Calculated properties

PET-MAD-S 1.6 (machine-learned potential) run on Cs2AuSbCl6 (P4/mmm, tetragonal) finished: lowest zone-center optical phonon frequency (negative if imaginary) = -53.97 cm-1
SevenNet-l3i5 (machine-learned potential) run on InAl2As3 (P3m1, trigonal), +0.8% uniaxial deformation along [0001] finished: lowest zone-center optical phonon frequency (negative if imaginary) = 52.47 cm-1
GGA-PBE run on Na3Cl2I (P-3m1, trigonal), +0.8% isotropic strain within the (0001) plane finished: lowest zone-center optical phonon frequency (negative if imaginary) = 57.67 cm-1, relative permittivity εr (electronic contribution, averaged over directions) = 2.824
GGA-PBEsol run on K2BaGeO4 (I-4) finished: lowest zone-center optical phonon frequency (negative if imaginary) = 24.80 cm-1, relative permittivity εr (electronic contribution, averaged over directions) = 2.953, mean long-wavelength refractive index = 1.718, extraordinary minus ordinary refractive index = 0.005
PBE+D3(BJ) run on WZrS4 (P-6m2, hexagonal) finished: lowest zone-center optical phonon frequency (negative if imaginary) = 24.08 cm-1
PET-MAD-S 1.6 (machine-learned potential) run on Ga2AlP3 (P3m1, trigonal) finished: lowest zone-center optical phonon frequency (negative if imaginary) = 74.82 cm-1
PET-OMat-S (machine-learned potential) run on SiGe9 (Imm2, orthorhombic) finished: lowest zone-center optical phonon frequency (negative if imaginary) = 65.64 cm-1
GGA-PBE run on CdZnO2 (P3m1, trigonal), +1.2% isotropic strain within the (0001) plane finished: lowest zone-center optical phonon frequency (negative if imaginary) = 68.79 cm-1
SCC-DFTB (tight binding) run on hexagonal diamond Si (P63/mmc), -1.5% biaxial strain in the (0001) plane finished: lowest zone-center optical phonon frequency (negative if imaginary) = 124.5 cm-1
CHGNet 0.3.0 (machine-learned potential) run on cubic perovskite AgTaO3, -1% isotropic strain within the (001) plane finished: lowest zone-center optical phonon frequency (negative if imaginary) = -138.1 cm-1
GGA-PBE run on GaAl4PAs4 (R3m, rhombohedral), -1% isotropic strain within the (0001) plane finished: lowest zone-center optical phonon frequency (negative if imaginary) = 49.17 cm-1, relative permittivity εr (electronic contribution, averaged over directions) = 9.798, mean long-wavelength refractive index = 3.130
SevenNet-l3i5 (machine-learned potential) run on BaAl2TiO6 (I-42m, tetragonal) finished: lowest zone-center optical phonon frequency (negative if imaginary) = -238.2 cm-1